DFT results

Calculations on the coherent twin interface on the (111) plane in GaAs (No. 216) (ortho-twin, ε_∥ = −2% (biaxial), boundary spacing 36 Å) with HSE06 on r²SCAN geometries (remark: not checked against measurements) yield a calculated E_g without the fault of 1.505 eV.
With HSE06 on r²SCAN geometries, we obtain for the (111) ISF in InP (No. 216) (ε_zz = +3% (z ∥ plane normal), enthalpy at the corresponding fixed σ_zz, repeat distance 49 Å) (remark: not checked against measurements) a calculated E_g without the fault of 1.087 eV.